First-principles data

At the rev-vdW-DF2 level, MoNb$_2$TaS$_8$ [Pmm2, No. 25] shows a calculated band gap of 0.00 eV.
According to LDA, 8H-ZnS (biaxially strained by +1.2% in the (11$\bar{2}$0) plane) has a calculated band gap of 1.88 eV. When unstrained ZnS (8H, P63mc) is measured, the band gap is 3.83 eV.
At the HSE06 level, PbTlGeO$_3$F [P$\bar{6}$m2, No. 187] (at 5 GPa) shows a calculated band gap of 3.00 eV.
According to HSE06, C10H10Cl2N2Pd [C2/m] has a calculated band gap of 3.93 eV.
According to PBEsol, BaTiO3 [I4/m] has a calculated band gap of 2.63 eV. Experimentally, BaTiO3 (P4mm) has a band gap of 3.25 eV.
At the PBEsol+DMFT level, FeSbO$_4$ [I4$_1$md, No. 109] (biaxially strained by -2.4% in the (001) plane) shows a calculated band gap of 2.05 eV.
At the MGGAC level, AuPb$_2$O$_2$I [R$\bar{3}$m, No. 166] shows a calculated band gap of 2.02 eV.
According to HSE06, NiIrMo [P2$_1$/m, No. 11] (biaxially strained by -1.5% in the (001) plane) has a calculated band gap of 0.00 eV.
At the DD-RSH-CAM level, MgRb$_2$Br$_2$Cl$_2$ [I4/mmm, No. 139] shows a calculated band gap of 7.50 eV.
At the HSE12 level, SrIn2CdCl6 [R3] (on the lattice of CaIn2CdCl6) shows a calculated band gap of 4.54 eV.
At the HSE12s level, CuNiCo$_2$ [P2$_1$/m, No. 11] shows a calculated band gap of 0.00 eV.
According to optB88-vdW, Al$_5$AgNi$_2$Co$_2$ [P2/m, No. 10] (at 2 GPa) has a calculated band gap of 0.00 eV.
According to HSE06, inverse perovskite InSc$_3$N (biaxially strained by +2.4% in the (111) plane) has a calculated band gap of 0.00 eV.
At the HSE06 level, CdPb$_4$Te$_5$ [I4/mmm, No. 139] shows a calculated band gap of 0.65 eV.
According to MS0, NbW3S2Se6 [P-6m2] has a calculated band gap of 0.00 eV.
According to rVV10, PbGe$_5$Se$_8$ [C2/m, No. 12] (fixed Sn$_5$PbSe$_8$ cell) has a calculated band gap of 0.00 eV.
At the HSE06 level, RuTi2O6 [P312] (+0.75% biaxial strain in the (0001) plane) shows a calculated band gap of 0.00 eV.
According to DD-r²SCANH, NbCs$_3$O$_4$ [I$\bar{4}$2m, No. 121] (fixed Rb$_3$NbO$_4$ cell) has a calculated band gap of 6.44 eV.
According to DD-RSH-CAM, BiMnRb [P4/nmm, No. 129] has a calculated band gap of 1.00 eV.
At the HSE06@PBE level, NbLi$_7$O$_6$ [R3, No. 146] (+2% (11$\bar{2}$0) biaxial strain, out-of-plane dimension fixed) shows a calculated band gap of 5.74 eV.
At the AM05 level, Ti$_2$FeSi$_2$ [C2/m, No. 12] (biaxially strained by -2% in the (001) plane) shows a calculated band gap of 0.00 eV.
According to HSE06+D3(BJ), ordered CrS$_{1.5}$Se$_{0.5}$ [P3m1, No. 156] has a calculated band gap of 0.65 eV.
According to HISS, SnNb$_2$Ti [P4$_2$/mmc, No. 131] has a calculated band gap of 0.00 eV.
According to DSH, CuLi$_3$I$_4$ [Amm2, No. 38] has a calculated band gap of 5.55 eV.
According to PBEsol, TiMo2 [P63/mmc] has a calculated band gap of 0.00 eV.
According to AM05, PtKF$_3$ [Pm$\bar{3}$m, No. 221] has a calculated band gap of 0.00 eV.
According to HSE06, ZnMg$_5$Se$_3$Te$_3$ [P3m1, No. 156] (biaxially strained by +0.75% in the (11$\bar{2}$0) plane) has a calculated band gap of 2.44 eV.
According to HISS, Ni$_3$CoFe$_2$Re$_4$ [P4mm, No. 99] has a calculated band gap of 0.00 eV.
At the PBE0 level, C$_2$N$_2$Te$_3$ [Pnma, No. 62] shows a calculated band gap of 2.97 eV.
At the mBEEF level, MoAs [Cmcm] (on the lattice of NbAs) shows a calculated band gap of 0.00 eV.
At the HISS level, NiPdBa$_2$Sb$_2$ [P$\bar{6}$m2, No. 187] (+2.4% (0001) biaxial strain, out-of-plane dimension fixed) shows a calculated band gap of 0.00 eV.
At the r²SCAN+D3(BJ)-ATM level, C3H5N9 [P-1] (-3% biaxial strain in the (001) plane) shows a calculated band gap of 3.56 eV.